Calculated properties

Pb₃Zn₃S₂Te₄ [P4mm], cell parameters taken from Pb₃Cd₃S₂Te₄ / DFT (PBEsol) / density of states within about 0.4 eV of the Fermi energy 0.297 states/eV per atom
TaMoCN [P3m1], P3m1 chemical order, 12% hetero-pairs / r2SCAN-L / density of states within about 0.4 eV of the Fermi energy 0.322 states/eV per atom
Pd8SbP2 [C2/m], +1.5% biaxial strain in the (100) plane, other dimensions held / BEEF-vdW / density of states within about 0.4 eV of the Fermi energy 0.420 states/eV per atom
In₄Al₂NSb₅ [Pm] / DFT (PBEsol) / density of states within about 0.4 eV of the Fermi energy 0.178 states/eV per atom
FeCo2B [Pnma], -1% biaxial strain in the (100) plane / DFT (PBEsol) / density of states within about 0.4 eV of the Fermi energy 0.956 states/eV per atom / spin polarization P close to the Fermi level -48.22 % / largest on-site spin moment 2.270 μB / energy relative to the unstrained structure 1.192 meV/atom / avg. in-plane stress (+ = tension) -2.159 GPa
Ir₈Li₃ZnGe₄ [I4/mmm] / HSE06 hybrid DFT / density of states within about 0.4 eV of the Fermi energy 0.167 states/eV per atom
Sr₂VNbO₆ [C2/m], moments aligned ferromagnetically / rev-vdW-DF2 / density of states within about 0.4 eV of the Fermi energy 0.354 states/eV per atom
Ti8MnWCo2 [C2/m] / HSE06 hybrid DFT / density of states within about 0.4 eV of the Fermi energy 0.814 states/eV per atom
ReMo₃SSe₇ [Pm] / r2SCAN+rVV10 / density of states within about 0.4 eV of the Fermi energy 0.228 states/eV per atom
In₆O [R3̄m] / r2SCAN meta-GGA / density of states within about 0.4 eV of the Fermi energy 0.298 states/eV per atom
Sr4Ru2CoNiSi4 [P1] / r2SCAN meta-GGA / density of states within about 0.4 eV of the Fermi energy 0.576 states/eV per atom / energy difference ΔE with respect to the I4̄2m ordered configuration 4.953 meV/atom
ordered TaAs₀.₅P₀.₅ [Imm2], Imm2 chemical order, 17% hetero-pairs / r2SCAN meta-GGA / density of states within about 0.4 eV of the Fermi energy 0.179 states/eV per atom
MoO2 [Pa-3] / DFT (PBEsol) / density of states within about 0.4 eV of the Fermi energy 0.486 states/eV per atom / spin polarization P close to the Fermi level 23.88 % / largest on-site spin moment 1.656 μB
MgTl2HfTe4 [P42/mcm] / r2SCAN meta-GGA / density of states within about 0.4 eV of the Fermi energy 0.217 states/eV per atom / energy difference ΔE with respect to the I4̄2m ordered configuration 101.8 meV/atom
Be₈HfTa₃ [Fmmm] / PBEsol+SOC / density of states within about 0.4 eV of the Fermi energy 0.365 states/eV per atom
Au₂GeO₃ [P2₁/m] / DFT-LDA / density of states within about 0.4 eV of the Fermi energy 0.158 states/eV per atom